freestanding (001)-oriented HfO$_{2}$ thin film 6 cation layers thick, cut from the ferroelectric orthorhombic Pca2_1 phase, P$_{s}$ along c, 1 × (Cl⁻ on the + face, H⁺ on the − face) adsorbed per cell of area 26 Å²; LDA on r2SCAN+rVV10 geometries (remark: not checked against measurements; rough, as the bare film leaves this phase); E$_{ads}$ per charge pair put on the faces of the bare film by taking up HCl (negative if favourable) -1.690 eV
freestanding (001)-oriented ZrO$_{2}$ thin film 2 cation layers thick, cut from the ferroelectric orthorhombic Pca2_1 phase, polar axis: c, positive face: 1 F⁻ added per cell, negative face: 1 × (O → F) per cell, cell area: 27 Å², face labels: by as-cut polarization; one-shot HSE06 on r2SCAN+rVV10 orbitals and geometries (remark: not checked against measurements; the film left that phase as it relaxed, and what it became depends on the search; rough, as the bare film leaves this phase); total-energy change from the pristine slab per charge pair introduced at the surfaces, with HF as reactant and H$_{2}$O as product (negative = exothermic) -1.546 eV
freestanding (001)-oriented Hf$_{0.5}$Zr$_{0.5}$O$_{2}$ thin film 6 cation layers thick, cut from the ferroelectric orthorhombic Pca2_1 phase, polar axis c, Hf and Zr in alternate planes, with 2 × (F⁻ added on the positive face and O replaced by F on the negative face) per 26 Å² cell, faces named by its polarization as cut; LDA on r2SCAN+rVV10 geometries (remark: not checked against measurements; the film left that phase as it relaxed, and what it became depends on the search; rough, as the bare film leaves this phase); total-energy change from the pristine slab per charge pair introduced at the surfaces, with HF as reactant and H$_{2}$O as product (negative = exothermic) -3.324 eV
free-standing (0001) film of 4 cation layers cut from hexagonal (P-3m1) La2O3, planes indexed in a 3.9 × 3.9 × 6.1 Å lattice, (2×2) surface mesh, loading of 3 H$_{2}$O/53 Å² on each face; r2SCAN on r2SCAN+rVV10 geometries (remark: the same calculation in r2SCAN+rVV10 missed its lab check; the film left that phase as it relaxed, and what it became depends on the search; the phase may yet survive in DFT); reaction energy per H$_{2}$O taken up by the bare film (negative if exothermic) -1.437 eV
a free-standing (0001) film of 2 cation layers cut from wurtzite (P63mc) AlN, 2×2 cell, with 3 × (F⁻ added on the positive face and H⁺ added on the negative face) per 33 Å² cell; one-shot HSE06 on r2SCAN+rVV10 orbitals and geometries (remark: not checked against measurements; rough, as the bare film leaves this phase); E$_{ads}$ per charge pair put on the faces of the bare film by taking up HF (negative if favourable) -1.967 eV
(0001)-cut slab of B4 (wurtzite, P63mc) ZnO with 3 cationic layers and vacuum on both sides, 2×2 cell, with 1 × (O²⁻ added on the positive face and O²⁻ taken off on the negative face) per 36 Å² cell; LDA on r2SCAN+rVV10 geometries (remark: not checked against measurements; rough, as the bare film leaves this phase); E(film with charges on its faces) − E(bare film), per charge pair 3.085 eV